DFT results

[ωB97M-V//r2SCAN+rVV10] amorphous HfO2 surface with an OH density of 6.7 nm⁻², reaction C2F3O2* + H2O → CF3COOH + OH* at a full inhibitor layer of CF3COOH (bound by CF3COOH + OH* → C2O2F3* + H2O; 4.2 per nm²), 1.19 nm² of surface per supercell (remark: r2SCAN+rVV10 missed its lab check on layers' densities and losses; a higher saddle may lie on the way; one patch of a glass that a learned potential made): activation barrier (from the adsorbed state) = 1.69 eV, transition-state energy (relative to the separated reactants) = 0.41 eV